Within harmonic transition-state theory on rev-vdW-DF2, cyclo[C(CH2CH3)CH2CH2CH2CH2CH]* + * → cyclo[C(CH2CH3)CH2CH2CH2CHCH]* + H* over Ru(0001) (remark: this method missed its lab check on barriers) is found to have a log10(kf/s⁻¹) at 200 °C of 12.8, a log10(kf/s⁻¹) at 300 °C of 12.8, a log10(kf/s⁻¹) at 400 °C of 12.9, a log10(k_rev/s⁻¹) at 300 °C, per site at unit coverages of 6.7 and a log10 of the reactive sticking coefficient at 300 °C of 0.0.
*CH3C(O)2CHC(CH)O → *CH3C(O)2CHC(C)O + *H over Mo(110) was studied in harmonic transition-state theory on rev-vdW-DF2 (remark: this method missed its lab check on barriers), where its log10(kf/s⁻¹) at 200 °C equals 5.1, its log10(kf/s⁻¹) at 300 °C equals 6.6, its log10(kf/s⁻¹) at 400 °C equals 7.6 and its log10(k_rev/s⁻¹) at 300 °C, per site at unit coverages equals 3.2.
Within harmonic transition-state theory on optB88-vdW//rev-vdW-DF2, *NH2 → *NH + *H over Rh(211) (remark: the same calculation in rev-vdW-DF2 missed its lab check on barriers) is found to have a log10(kf/s⁻¹) at 200 °C of 1.1, a log10(kf/s⁻¹) at 300 °C of 3.2, a log10(kf/s⁻¹) at 400 °C of 4.7 and a log10(k_rev/s⁻¹) at 300 °C, per site at unit coverages of 4.4.
the AlH2Cl* → AlH2* + Cl* step on the Al-terminated γ-TiAl(110) slab was studied in harmonic transition-state theory on rev-vdW-DF2 (remark: this method missed its lab check on barriers; a bond is so stretched that an adsorbate may be little more than its pieces), where its log10(kf/s⁻¹) at 200 °C equals 7.1, its log10(kf/s⁻¹) at 300 °C equals 8.1 and its log10(kf/s⁻¹) at 400 °C equals 8.8.
Within harmonic transition-state theory on r2SCAN+rVV10//rev-vdW-DF2, the reaction CCN* → C2* + N* on Co/Si-terminated CoSi(100) (remark: the same calculation in rev-vdW-DF2 missed its lab check on barriers; the slab's lower magnetic state isn't used) is found to have a log10(kf/s⁻¹) at 200 °C of -1.8, a log10(kf/s⁻¹) at 300 °C of 0.7 and a log10(kf/s⁻¹) at 400 °C of 2.4.
the reaction cyclo[C(CH2CH3)(SiH2)CHCHCHCH]* → (EtCp)* + SiH2* on Ni/Si-terminated NiSi(010) (axes b < a < c) was studied in harmonic transition-state theory on rev-vdW-DF2 (remark: this method missed its lab check on barriers), where its log10(kf/s⁻¹) at 200 °C equals 5.5, its log10(kf/s⁻¹) at 300 °C equals 6.8, its log10(kf/s⁻¹) at 400 °C equals 7.8 and its log10(k_rev/s⁻¹) at 300 °C, per site at unit coverages equals 2.5.
Within harmonic transition-state theory on r2SCAN+rVV10//rev-vdW-DF2, the reaction Ti(CH3)Cl3* + SiH3* → Ti(CH3)Cl2* + SiH3Cl* on Si-terminated C49-TiSi2(021) (axes a < c < b) (remark: the same calculation in rev-vdW-DF2 missed its lab check on barriers; the barrier may be too low, as DFT didn't follow the whole path; DFT didn't follow the whole path) is found to have a log10 of the site-normalized forward rate constant in s⁻¹ at unit coverages, 200 °C of -1.8, a log10 of the site-normalized forward rate constant in s⁻¹ at unit coverages, 300 °C of 0.3 and a log10 of the site-normalized forward rate constant in s⁻¹ at unit coverages, 400 °C of 1.9.
the elementary step MoOBr4* → MoOBr3* + Br* on β-Mo2N(001) (Mo/N termination) was studied in harmonic transition-state theory on rev-vdW-DF2 (remark: this method missed its lab check on barriers), where its log10(kf/s⁻¹) at 200 °C equals 12.4, its log10(kf/s⁻¹) at 300 °C equals 12.4, its log10(kf/s⁻¹) at 400 °C equals 12.4, its log10(k_rev/s⁻¹) at 300 °C, per site at unit coverages equals 1.8 and its log10 of the reactive sticking coefficient at 300 °C equals 0.0.
the reaction CH3N(CH2)NH2* → CH3N(CH)NH2* + H* on W(110) was studied in harmonic transition-state theory on rev-vdW-DF2 (remark: this method missed its lab check on barriers), where its log10(kf/s⁻¹) at 200 °C equals 9.8, its log10(kf/s⁻¹) at 300 °C equals 10.4, its log10(kf/s⁻¹) at 400 °C equals 10.9 and its log10(k_rev/s⁻¹) at 300 °C, per site at unit coverages equals 3.1.
Within harmonic transition-state theory on rev-vdW-DF2, cyclo[CH2CH2CH2CH2CH2CH2CH2CH]* + * → cyclo[CH2CH2CH2CH2CH2CH2CHCH]* + H* over Ir(211) (remark: this method missed its lab check on barriers) is found to have a log10(kf/s⁻¹) at 200 °C of 10.6, a log10(kf/s⁻¹) at 300 °C of 11.1, a log10(kf/s⁻¹) at 400 °C of 11.4 and a log10(k_rev/s⁻¹) at 300 °C, per site at unit coverages of 2.7.
Within harmonic transition-state theory on optB88-vdW//rev-vdW-DF2, Cl loss from SiCl2* to give SiCl* and Cl* on the Si-terminated (10-11) facet of hexagonal-phase MoSi2 (remark: the same calculation in rev-vdW-DF2 missed its lab check on barriers; the saddle has no imaginary mode on a rigid slab; the surface itself rearranges) is found to have a log10(kf/s⁻¹) at 200 °C of 9.8, a log10(kf/s⁻¹) at 300 °C of 10.2, a log10(kf/s⁻¹) at 400 °C of 10.4, a log10(k_rev/s⁻¹) at 300 °C, per site at unit coverages of 7.2 and a log10 of the reactive sticking coefficient at 300 °C of 0.0.
Within harmonic transition-state theory on optB88-vdW//rev-vdW-DF2, the dissociation of adsorbed CH4 into adsorbed CH3 and H on the Al/Ir-terminated IrAl(110) surface (remark: the same calculation in rev-vdW-DF2 missed its lab check on barriers) is found to have a log10(kf/s⁻¹) at 200 °C of 3.5, a log10(kf/s⁻¹) at 300 °C of 4.7, a log10(kf/s⁻¹) at 400 °C of 5.6, a log10(k_rev/s⁻¹) at 300 °C, per site at unit coverages of 5.5 and a log10 of the reactive sticking coefficient at 300 °C of -6.6.
Within harmonic transition-state theory on rev-vdW-DF2, the reaction Al(dmap)Cl* → AlCl* + dmap* on Al-terminated θ-CuAl2(001) (dmap: 1-dimethylamino-2-propoxide) (remark: this method missed its lab check on barriers; DFT didn't follow the whole path) is found to have a log10(kf/s⁻¹) at 200 °C of 1.1, a log10(kf/s⁻¹) at 300 °C of 3.1, a log10(kf/s⁻¹) at 400 °C of 4.6 and a log10(k_rev/s⁻¹) at 300 °C, per site at unit coverages of 6.6.